First-principles data

Within r2SCAN+rVV10, Fm-3m NiSi2(111) on Pnma SrCaGe(100) (remark: this method failed a lab check: work of separation) is found to have an interface separation energy of 1.24 J/m2. Pc Ag2ZnSiS4(010) on P63/m Si3N4(0001) was studied in r2SCAN+rVV10, where its interface separation energy equals 1.64 J/m2, its shortest interatomic distance across the interface equals 1.74 Å and its interfacial dipole equals 0.09 eV. Within r2SCAN+rVV10, Ni3Se2 (10-11) on hexagonal CdS (10-10) (remark: this method failed a lab check: work of separation) is found to have an interface separation energy of 0.80 J/m2. PbO (100) on rhombohedral Al2O3 (0001) was studied in r2SCAN+rVV10, where its interface separation energy equals 0.91 J/m2, its shortest interatomic distance across the interface equals 1.80 Å and its interfacial dipole equals -1.38 eV. AlInAs2 (100) [zincblende (110)] on top of ZnSe (110) was studied in r2SCAN+rVV10 with dielectric-dependent hybrid r2SCAN band edges (remark: not checked against measurements), where its valence band step from ZnSe to AlInAs2 equals 1.10 eV and its conduction band step from ZnSe to AlInAs2 equals -0.05 eV. WN (10-10) on Ba3TiS5 (001) was studied in r2SCAN+rVV10 (remark: this method failed a lab check: work of separation), where its interface separation energy equals 1.07 J/m2. Within r2SCAN+rVV10 with HSE06 band edges, LaTe (100) on ScAlN2 (010) [wurtzite (10-10)] (remark: this method failed a lab check: a barrier's change between two metals on one substrate) is found to have an n-SBH of 1.47 eV and a p-SBH of 2.74 eV. Fm-3m Pt(100) on P-4m2 HgCdTe2(001) [zincblende (100)] was studied in r2SCAN+rVV10 with HSE06 band edges (remark: this method failed a lab check: a barrier's change between two metals on one substrate), where its n-SBH equals -0.03 eV and its p-SBH equals 0.46 eV.